Calculated properties

formula  space group  method  remark  mixing energy relative to BaSnO3 and CaSnO3 in the Pm-3m structure [meV atom⁻¹]
BaCaSn2O6  #225  PW91  doubtful: the cell and its end members may not have kept one structure  10.39